r2SCAN run on La₆AlBi in P4/mmm finished: theoretical band gap = 0.00 eV